First-principles data

[r2SCAN+rVV10] hydroxylated bixbyite In2O3(111) with 3.4 bridging OH/nm², reaction O-Ga(NMe2)2* + H2O → O-Ga(NMe2)(OH)* + HNMe2 (co-reactant's ligand exchange; following O-H* + Ga(NMe2)3 → O-Ga(NMe2)2* + HNMe2; the grafted Ga is bonded to two O of the surface), 1.78 nm² cell: Bader charge of the reacting Ga atom at the transition state = 1.83 e, Bader charge of the reacting N atom at the transition state = -1.21 e, Bader charge of the reacting O atom at the transition state = -1.23 e, Bader charge of the reacting H atom at the transition state = 0.56 e